First-principles data

Formula & Space group & System & Method & Remark & Result \\
\hline
Ta5Cr4 & I4/mmm & -3% biaxial strain in the (110) plane, other dimensions held & PBEsol & - & average DOS within approximately ±0.2 eV of the Fermi level 0.776 states/eV per atom; strain energy per atom 47.04 meV per atom; average in-plane normal stress (+ tensile, − compressive) -17.75 GPa \\
LaAu & R-3m & - & HSE06 & - & average DOS within approximately ±0.2 eV of the Fermi level 0.820 states/eV per atom; avg. Fermi velocity vF 5.098 10⁵ m/s \\
CoIr3Ga4 & Im-3m & - & PBEsol & - & average DOS within approximately ±0.2 eV of the Fermi level 0.406 states/eV per atom; spin polarisation in the vicinity of the Fermi level 33.70 %; largest local magnetic moment (spin contribution) 0.579 μ_B \\
Tm2PdPtP2 & P-4m2 & - & r²SCAN & doubtful: the average over energy may be far from the value at the Fermi level itself, and can even change the other way & average DOS within approximately ±0.2 eV of the Fermi level 1.018 states/eV per atom \\
NbOF2 & P4/mmm & - & AM05 & - & average DOS within approximately ±0.2 eV of the Fermi level 0.447 states/eV per atom; avg. Fermi velocity vF 4.581 10⁵ m/s \\
Nb3Zn2 & I4/mmm & - & HSE06 & - & average DOS within approximately ±0.2 eV of the Fermi level 0.604 states/eV per atom \\
Ti2NbAl5 & I4/mmm & +4.5% shear strain between [100] and [001] & PBEsol & - & average DOS within approximately ±0.2 eV of the Fermi level 0.632 states/eV per atom; strain energy per atom 11.06 meV per atom; τ 4.995 GPa \\
Ru4CoAu4 & I4/mmm & -3.6% biaxial strain in the (100) plane, other dimensions held & r²SCAN & - & average DOS within approximately ±0.2 eV of the Fermi level 0.798 states/eV per atom; spin polarisation in the vicinity of the Fermi level -19.50 %; largest local magnetic moment (spin contribution) 2.129 μ_B \\
MoWCo4Ni2 & Cmmm & +2.4% biaxial strain in the (010) plane, other dimensions held & BLYP & - & average DOS within approximately ±0.2 eV of the Fermi level 1.231 states/eV per atom \\
Sc5IrIn4 & P4/mmm & +1% biaxial strain in the (001) plane, other dimensions held & LDA (VWN) & - & average DOS within approximately ±0.2 eV of the Fermi level 0.842 states/eV per atom \\
TaNbPd6 & P-6m2 & +2% biaxial strain in the (11-20) plane & HSE06 & - & average DOS within approximately ±0.2 eV of the Fermi level 0.383 states/eV per atom \\
Sc5Ir4Ga & P4/mmm & - & optB88-vdW & doubtful & average DOS within approximately ±0.2 eV of the Fermi level 0.316 states/eV per atom \\
Ru2Ni & C2/m & - & r²SCAN & - & average DOS within approximately ±0.2 eV of the Fermi level 1.268 states/eV per atom \\
In5SbAs4 & I4/mmm & - & LDA & - & average DOS within approximately ±0.2 eV of the Fermi level 0.572 states/eV per atom \\
CrIr3 & Pm-3m & +1.5% shear strain between [110] and [001] & r²SCAN & - & average DOS within approximately ±0.2 eV of the Fermi level 0.677 states/eV per atom; avg. Fermi velocity vF 5.987 10⁵ m/s; spin polarisation in the vicinity of the Fermi level 40.33 %; largest local magnetic moment (spin contribution) 2.460 μ_B; strain energy per atom 2.577 meV per atom; τ 3.951 GPa \\
Mg2Sc6N & Fm-3m & - & PBEsol & - & average DOS within approximately ±0.2 eV of the Fermi level 1.130 states/eV per atom; shear modulus (VRH average) 41.74 GPa; E_Hill 103.2 GPa; C11 96.71 GPa; C12 49.41 GPa; C44 61.05 GPa \\